First-principles data

* Ge3MgO4 in I4mm: r2SCAN+rVV10 (remark: doubtful) hole effective mass (harmonic mean over directions) 2.104 m_0
* Br6PbRbTl in P312: TASK (remark: doubtful) hole effective mass (harmonic mean over directions) 5.621 m_0